Simulation summary

rev-vdW-DF2//r2SCAN+rVV10 run on β-Si3N4(0001) (6.0 NH2 nm⁻², 6.0 NH nm⁻²) covered with 4.0 nm⁻² of adsorbed HCl, surface area of 1.50 nm² per cell finished: shift of the vacuum level from the unmodified surface (against the potential deep in the slab) = 1.87 eV